| crystal | symmetry | case | method | result |
|---|---|---|---|---|
| TiHf2VO8 | C222, no. 21 | +2% biaxial strain in the (100) plane | r2SCAN | theoretical band-gap energy 0.0 eV |
| PbHgZn2Se4 | P3m1 | - | TASK | average electron effective mass 0.72 m0 |